DFT results

amorphous SiO2 of low density, one Ne atom, at one cell's bottleneck, in a ring of 9 Si and 9 O atoms, centred 2.68 Å from the nearest atom of the undisturbed glass, closest contact Ne to O 2.74 Å by transition-state theory on r2SCAN+rVV10 (remark: not checked against measurements; the glass is a bond-switching model; may be far too high, as there is hardly a barrier; uncertain by an order of magnitude or more; a real film may be far more permeable) → base-10 logarithm of the gas permeability of that cell in mol/(m·s·Pa) at 25 °C in the dilute limit -12.3, base-10 logarithm of the gas permeability of that cell in mol/(m·s·Pa) at 200 °C in the dilute limit -12.5, base-10 logarithm of the gas permeability of that cell in mol/(m·s·Pa) at 400 °C in the dilute limit -12.6, base-10 logarithm of the gas permeability of that cell in mol/(m·s·Pa) at 900 °C in the dilute limit -12.7
low-k organosilicate glass (SiCOH) with a 2:3 CH3:Si ratio (Si₂₇C₁₈O₄₅H₅₄ supercell), one Ar atom by transition-state theory on r2SCAN on r2SCAN+rVV10 geometries (remark: not checked against measurements; the glass is a bond-switching model; uncertain by an order of magnitude or more; a real film may be far more permeable; in some cells what the saddle joins is unconfirmed, or the top is approximate, as no saddle converged) → log₁₀[P/(mol m⁻¹ s⁻¹ Pa⁻¹)] for the dilute gas at 25 °C, 5-cell median -19.5, log₁₀[P/(mol m⁻¹ s⁻¹ Pa⁻¹)] for the dilute gas at 200 °C, 5-cell median -17.3, log₁₀[P/(mol m⁻¹ s⁻¹ Pa⁻¹)] for the dilute gas at 400 °C, 5-cell median -16.2